Simulation summary

DFT-r2SCAN run on wurtzite GaN (P63mc), P on N's site, neutral finished: distance of the phosphorus atom from its nominal lattice position = 0.02 Å